According to PET-OMAD-S (machine-learned potential), ZnHgS2 [Cm, no. 8] has a formation energy from the elements of -0.49 eV per atom.
According to revTPSS, HfFe2CaO6 [R32, no. 155] (remark: doubtful: it includes the strain energy of another functional's geometry) has a formation energy from the elements of -2.12 eV per atom.
According to GGA-PBEsol, PbSi3C3Sn [P3m1, no. 156] (remark: doubtful: it includes the strain energy of another functional's geometry) has a formation energy from the elements of 0.02 eV per atom.
At the r²SCAN+rVV10 level, NbGaS2Se2 [Pm, no. 6] (remark: doubtful: it includes the strain energy of another functional's geometry) shows a formation energy from the elements of -0.76 eV per atom.
At the GGA-PBEsol level, Co2PdAuGe4 [Pm, no. 6] (remark: doubtful: it includes the strain energy of another functional's geometry) shows a formation energy from the elements of -0.20 eV per atom.
According to GGA-PBEsol, Ag3Co3Sb2 [P4mm, no. 99] has a formation energy from the elements of 0.16 eV per atom.
At the rev-vdW-DF2 level, HfWS4 [P-6m2, no. 187] (remark: doubtful: it includes the strain energy of another functional's geometry) shows a formation energy from the elements of -1.16 eV per atom.
At the GGA-PBE level, NiPtK4H4 [P4/mmm, no. 123] shows a formation energy from the elements of -0.13 eV per atom.
At the PET-OMat-S (machine-learned potential) level, Zn5Cu4Ni [P4/mmm, no. 123] shows a formation energy from the elements of -0.12 eV per atom.
At the GGA-PBEsol level, Al2Zr4CO [P-3m1, no. 164] shows a formation energy from the elements of -1.10 eV per atom.
At the MACE-MPA-0 (machine-learned potential) level, boron phosphate [I222, no. 23] (remark: doubtful: it includes the strain energy of another functional's geometry) shows a formation energy from the elements of -2.15 eV per atom.
At the PET-OMat-S (machine-learned potential) level, CdMg4SSe4 [Imm2] shows a formation energy from the elements of -1.14 eV per atom.
At the LDA level, Zr2SrPbO6 [Cmmm, no. 65] (remark: doubtful: it includes the strain energy of another functional's geometry) shows a formation energy from the elements of -3.22 eV per atom.
At the MACE-MPA-0 (machine-learned potential) level, SnC2O6 [C222] (remark: doubtful: it relaxed to a cell whose proportions differ from the given one's by over 8%) shows a formation energy from the elements of -1.05 eV per atom.
According to r²SCAN+D3(BJ), Pt3Se2Te4 [C2/m, no. 12] (C2/m order with 39% unlike pairs) has a formation energy from the elements of -0.41 eV per atom.
According to GGA-PBEsol, LuIn2GaO6 [R3] (remark: doubtful: it includes the strain energy of another functional's geometry) has a formation energy from the elements of -2.22 eV per atom.
According to SCAN, SnAgGa3 [R3m, no. 160] (remark: doubtful: it includes the strain energy of another functional's geometry) has a formation energy from the elements of 0.11 eV per atom.
At the LDA level, rock-salt PbSe [Fm-3m] (remark: doubtful: it includes the strain energy of another functional's geometry) shows a formation energy from the elements of -0.51 eV per atom. Experimentally, it has a formation enthalpy of -99.5 kJ/mol (298.15 K, recalculated from 473-573 K data, electrochemical cell).
According to GGA-PBEsol, CuTaS3 [Amm2] has a formation energy from the elements of -0.51 eV per atom.
At the PBE+U level, VNiCuO4 [Cmcm, no. 63] shows a formation energy from the elements of -1.67 eV per atom.
At the rSCAN level, Pt2Ag2Mo3W [Pmm2, no. 25] (remark: doubtful: it includes the strain energy of another functional's geometry) shows a formation energy from the elements of 0.16 eV per atom.
At the GGA-PBEsol level, MgTiCl3 [Cmcm] (remark: doubtful: it includes the strain energy of another functional's geometry) shows a formation energy from the elements of -1.03 eV per atom.
According to MACE-MPA-0 (machine-learned potential), Sc3YAl2O9 [P3m1, no. 156] has a formation energy from the elements of -3.21 eV per atom.
At the WC level, Nb3TaAs2Sb2 [Pmm2, no. 25] (remark: doubtful: it includes the strain energy of another functional's geometry) shows a formation energy from the elements of -0.38 eV per atom.